First-principles data

RPBE//rev-vdW-DF2 gives the reaction Co(acac)2(g) + 2 SiH2Cl2(g) → CoSi2(s) + 2 CH3CCH(g) + 2 HCHO(g) + 2 CO(g) + H2(g) + 4 HCl(g) (acac: acetylacetonate) (remark: this method missed its lab check, putting depositions too far uphill) a ZPE-uncorrected reaction energy (electronic energies only) of 8.65 eV, a ΔG_rxn (200 °C, each gas at 1 bar) of 2.16 eV, a ΔG_rxn (300 °C, each gas at 1 bar) of 0.98 eV and a ΔG_rxn (400 °C, each gas at 1 bar) of -0.21 eV.
RPBE//rev-vdW-DF2 predicts that the reaction Cu(hfac)(vtms)(g) + 8/3 NH3(g) → Cu(s) + vtms(g) + 3/2 C2H2(g) + 2 CO(g) + 4/3 N2(g) + 6 HF(g) (hfac: hexafluoroacetylacetonate, vtms: vinyltrimethylsilane, SiC5H12) (remark: this method missed its lab check, putting depositions too far uphill) has a ZPE-uncorrected reaction energy (electronic energies only) of 2.94 eV, a ΔG_rxn (200 °C, each gas at 1 bar) of -3.82 eV, a ΔG_rxn (300 °C, each gas at 1 bar) of -5.08 eV and a ΔG_rxn (400 °C, each gas at 1 bar) of -6.35 eV.
RPBE//rev-vdW-DF2 predicts that the reaction Ir(acac)3(g) + 5/4 CH3OH(g) → Ir(s) + 4 CH3CHO(g) + 5/2 C2H4(g) + 13/4 CO(g) (acac: acetylacetonate) (remark: this method missed its lab check, putting depositions too far uphill) has a ZPE-uncorrected reaction energy (electronic energies only) of 3.89 eV, a ΔG_rxn (200 °C, each gas at 1 bar) of -2.95 eV, a ΔG_rxn (300 °C, each gas at 1 bar) of -4.21 eV and a ΔG_rxn (400 °C, each gas at 1 bar) of -5.46 eV.
rev-vdW-DF2 predicts that the reaction Pt(CH3)2(cod)(g) + CH3CH(CH3)OH(g) → Pt(s) + CH3C(CH3)O(g) + 5 C2H2(g) + 5 H2(g) (cod: 1,5-cyclooctadiene) (remark: this method missed its lab check, putting depositions too far uphill) has a ZPE-uncorrected reaction energy (electronic energies only) of 13.34 eV, a ΔG_rxn (200 °C, each gas at 1 bar) of 5.38 eV, a ΔG_rxn (300 °C, each gas at 1 bar) of 4.03 eV and a ΔG_rxn (400 °C, each gas at 1 bar) of 2.66 eV.
r2SCAN+rVV10//rev-vdW-DF2 gives the conversion of gaseous Mo(C6H6)2 + 3 N2H4 into solid Mo and gaseous C6H6 + 6 HCN + 6 H2 (remark: this method missed its lab check, putting depositions too far uphill) a ZPE-uncorrected reaction energy (electronic energies only) of 6.64 eV, a ΔG_rxn (200 °C, each gas at 1 bar) of -1.31 eV, a ΔG_rxn (300 °C, each gas at 1 bar) of -2.62 eV and a ΔG_rxn (400 °C, each gas at 1 bar) of -3.94 eV.
RPBE//rev-vdW-DF2 predicts that the reaction Rh(hfac)(CO)2(g) + 1/2 N2H4(g) → Rh(s) + 2 CF3CHO(g) + HCN(g) + 2 CO(g) (hfac: hexafluoroacetylacetonate) (remark: this method missed its lab check, putting depositions too far uphill) has a ZPE-uncorrected reaction energy (electronic energies only) of 2.73 eV, a ΔG_rxn (200 °C, each gas at 1 bar) of -0.41 eV, a ΔG_rxn (300 °C, each gas at 1 bar) of -1.00 eV and a ΔG_rxn (400 °C, each gas at 1 bar) of -1.58 eV.
optB88-vdW//rev-vdW-DF2 gives the reaction Sc(Me-amd)Cp2(g) + SiH3CH3(g) → ScSi(s) + 5/2 CpH(g) + 3/2 HCN(g) + 9/4 H2(g) + 1/4 N2(g) + CH4(g) (Me-amd: N,N'-dimethylacetamidinate) (remark: this method missed its lab check, putting depositions too far uphill) a ZPE-uncorrected reaction energy (electronic energies only) of 5.74 eV, a ΔG_rxn (200 °C, each gas at 1 bar) of 1.67 eV, a ΔG_rxn (300 °C, each gas at 1 bar) of 0.93 eV and a ΔG_rxn (400 °C, each gas at 1 bar) of 0.20 eV.
optB88-vdW//rev-vdW-DF2 gives the reaction W(CO)6(g) + 9/2 N2H4(g) → W(s) + 6 HCN(g) + 3/2 N2(g) + 6 H2O(g) (remark: this method missed its lab check, putting depositions too far uphill) a ZPE-uncorrected reaction energy (electronic energies only) of 1.60 eV, a ΔG_rxn (200 °C, each gas at 1 bar) of -4.85 eV, a ΔG_rxn (300 °C, each gas at 1 bar) of -6.02 eV and a ΔG_rxn (400 °C, each gas at 1 bar) of -7.19 eV.
optB88-vdW//rev-vdW-DF2 gives the reaction 2 HfSi(s) + SiH2I2(g) → 3/2 HfSi2(s) + 1/2 HfI4(g) + H2(g) (remark: this method missed its lab check, putting depositions too far uphill) a ZPE-uncorrected reaction energy (electronic energies only) of -0.67 eV, a ΔG_rxn (200 °C, each gas at 1 bar) of -0.91 eV, a ΔG_rxn (300 °C, each gas at 1 bar) of -0.95 eV and a ΔG_rxn (400 °C, each gas at 1 bar) of -1.00 eV.
rev-vdW-DF2 predicts that the reaction Co(acac)2(g) + CH3CH(CH3)OH(g) → Co(s) + CH3C(CH3)O(g) + 4 C2H4(g) + 2 CO2(g) (acac: acetylacetonate) (remark: this method missed its lab check, putting depositions too far uphill) has a ZPE-uncorrected reaction energy (electronic energies only) of 2.74 eV, a ΔG_rxn (200 °C, each gas at 1 bar) of -1.46 eV, a ΔG_rxn (300 °C, each gas at 1 bar) of -2.25 eV and a ΔG_rxn (400 °C, each gas at 1 bar) of -3.03 eV.
optB88-vdW//rev-vdW-DF2 predicts that the reaction Ni(EtCp)2(g) + 14 HCOOH(g) → Ni(s) + 28 CO(g) + 23 H2(g) (remark: this method missed its lab check, putting depositions too far uphill) has a ZPE-uncorrected reaction energy (electronic energies only) of 31.95 eV, a ΔG_rxn (200 °C, each gas at 1 bar) of 2.25 eV, a ΔG_rxn (300 °C, each gas at 1 bar) of -2.69 eV and a ΔG_rxn (400 °C, each gas at 1 bar) of -7.66 eV.
rev-vdW-DF2 gives the reaction Ru(chd)(CO)3(g) + 4/3 O3(g) → Ru(s) + C6H6(g) + 3 CO2(g) + H2O(g) (chd: 1,3-cyclohexadiene) (remark: this method missed its lab check, putting depositions too far uphill) a ZPE-uncorrected reaction energy (electronic energies only) of -11.15 eV, a ΔG_rxn (200 °C, each gas at 1 bar) of -12.69 eV, a ΔG_rxn (300 °C, each gas at 1 bar) of -13.01 eV and a ΔG_rxn (400 °C, each gas at 1 bar) of -13.33 eV.
optB88-vdW//rev-vdW-DF2 predicts that the reaction 1.362 W(s) + CO(g) → 0.02128 W17O47(s) + WC(s) (remark: not checked against measurements) has a ZPE-uncorrected reaction energy (electronic energies only) of -2.89 eV, a ΔG_rxn (200 °C, each gas at 1 bar) of -1.96 eV, a ΔG_rxn (300 °C, each gas at 1 bar) of -1.78 eV and a ΔG_rxn (400 °C, each gas at 1 bar) of -1.59 eV.
r2SCAN+rVV10//rev-vdW-DF2 gives the reaction 12/13 ZrAl3(s) + AlH3(N(CH3)3)(g) → 9/13 Al4C3(s) + AlN(s) + 12/13 ZrC(s) + 6 H2(g) (remark: this method missed its lab check, putting depositions too far uphill) a ZPE-uncorrected reaction energy (electronic energies only) of -2.85 eV, a ΔG_rxn (200 °C, each gas at 1 bar) of -6.42 eV, a ΔG_rxn (300 °C, each gas at 1 bar) of -6.94 eV and a ΔG_rxn (400 °C, each gas at 1 bar) of -7.49 eV.
r2SCAN+rVV10//rev-vdW-DF2 gives the reaction Zr(N(CH3)2)3Cp(g) + 3 SiH2I2(g) → ZrSi2(s) + CpH(g) + SiI4(g) + 3 CH3NCH2(g) + 3 H2(g) + 2 HI(g) (remark: this method missed its lab check, putting depositions too far uphill) a ZPE-uncorrected reaction energy (electronic energies only) of 5.84 eV, a ΔG_rxn (200 °C, each gas at 1 bar) of 1.58 eV, a ΔG_rxn (300 °C, each gas at 1 bar) of 0.82 eV and a ΔG_rxn (400 °C, each gas at 1 bar) of 0.05 eV.
RPBE//rev-vdW-DF2 gives the reaction 4.362 W(s) + N2O(g) → 0.02128 W17O47(s) + 2 W2N(s) (remark: not checked against measurements) a ZPE-uncorrected reaction energy (electronic energies only) of -3.29 eV, a ΔG_rxn (200 °C, each gas at 1 bar) of -2.45 eV, a ΔG_rxn (300 °C, each gas at 1 bar) of -2.27 eV and a ΔG_rxn (400 °C, each gas at 1 bar) of -2.09 eV.
RPBE//rev-vdW-DF2 predicts that the reaction 5 TiCl4(g) + 3 SiCl4(g) + 16 H2(g) → Ti5Si3(s) + 32 HCl(g) (remark: this method missed its lab check, putting depositions too far uphill) has a ZPE-uncorrected reaction energy (electronic energies only) of 25.54 eV, a ΔG_rxn (200 °C, each gas at 1 bar) of 19.73 eV, a ΔG_rxn (300 °C, each gas at 1 bar) of 18.49 eV and a ΔG_rxn (400 °C, each gas at 1 bar) of 17.28 eV.
rev-vdW-DF2 gives the reaction 3 Al(CH3CH(CH2)CH3)3(g) + 2 Ni(PF3)4(g) → Ni2Al3(s) + 9/2 CH3CH(CH3)CH3(g) + 9/2 CH3C(CH2)CH3(g) + 8 PF3(g) (remark: this method missed its lab check, putting depositions too far uphill) a ZPE-uncorrected reaction energy (electronic energies only) of 0.62 eV, a ΔG_rxn (200 °C, each gas at 1 bar) of -8.94 eV, a ΔG_rxn (300 °C, each gas at 1 bar) of -10.78 eV and a ΔG_rxn (400 °C, each gas at 1 bar) of -12.57 eV.
optB88-vdW//rev-vdW-DF2 gives the reaction Ru(CO)4(g) + Al(CH3)3(g) → RuAl(s) + 3/2 C2H6(g) + 4 CO(g) (remark: this method missed its lab check, putting depositions too far uphill) a ZPE-uncorrected reaction energy (electronic energies only) of -0.10 eV, a ΔG_rxn (200 °C, each gas at 1 bar) of -2.04 eV, a ΔG_rxn (300 °C, each gas at 1 bar) of -2.42 eV and a ΔG_rxn (400 °C, each gas at 1 bar) of -2.80 eV.
r2SCAN+rVV10//rev-vdW-DF2 gives the reaction W((CH3)3CN)2(N(CH3)2)2(g) + 3 SiH2Cl2(g) → WSi2(s) + 2 CH3C(CH2)CH3(g) + 2 CH3NCH2(g) + SiCl2(g) + 4 HCl(g) + 2 NH3(g) (remark: this method missed its lab check, putting depositions too far uphill) a ZPE-uncorrected reaction energy (electronic energies only) of 6.50 eV, a ΔG_rxn (200 °C, each gas at 1 bar) of 1.31 eV, a ΔG_rxn (300 °C, each gas at 1 bar) of 0.29 eV and a ΔG_rxn (400 °C, each gas at 1 bar) of -0.72 eV.
rev-vdW-DF2 predicts that the net deposition reaction HfI4 (g) + 4⁄3 Si3H8 (g) -> HfSi2 (s) + 2 SiI2 (g) + 16⁄3 H2 (g) (remark: this method missed its lab check, putting depositions too far uphill) has a ZPE-uncorrected reaction energy (electronic energies only) of 2.45 eV, a ΔG_rxn (200 °C, each gas at 1 bar) of -0.47 eV, a ΔG_rxn (300 °C, each gas at 1 bar) of -1.02 eV and a ΔG_rxn (400 °C, each gas at 1 bar) of -1.57 eV.
optB88-vdW//rev-vdW-DF2 predicts that the reaction 6 Cu(s) + O3(g) → 3 Cu2O(s) (remark: not checked against measurements) has a ZPE-uncorrected reaction energy (electronic energies only) of -6.18 eV, a ΔG_rxn (200 °C, each gas at 1 bar) of -5.42 eV, a ΔG_rxn (300 °C, each gas at 1 bar) of -5.28 eV and a ΔG_rxn (400 °C, each gas at 1 bar) of -5.13 eV.
optB88-vdW//rev-vdW-DF2 gives the heterogeneous reaction TiBr4(gas) + 2 SiHCl3(gas) + 4 H2(gas) → TiSi2(solid) + 4 HBr(gas) + 6 HCl(gas) (remark: this method missed its lab check, putting depositions too far uphill) a ZPE-uncorrected reaction energy (electronic energies only) of 8.46 eV, a ΔG_rxn (200 °C, each gas at 1 bar) of 6.38 eV, a ΔG_rxn (300 °C, each gas at 1 bar) of 5.96 eV and a ΔG_rxn (400 °C, each gas at 1 bar) of 5.55 eV.
RPBE//rev-vdW-DF2 predicts that the reaction NbH3Cp2(g) + 4 SiH3Cl(g) → NbSi2(s) + 2 CpH(g) + 2 SiH2Cl2(g) + 9/2 H2(g) (remark: this method missed its lab check, putting depositions too far uphill) has a ZPE-uncorrected reaction energy (electronic energies only) of -0.94 eV, a ΔG_rxn (200 °C, each gas at 1 bar) of -2.98 eV, a ΔG_rxn (300 °C, each gas at 1 bar) of -3.39 eV and a ΔG_rxn (400 °C, each gas at 1 bar) of -3.80 eV.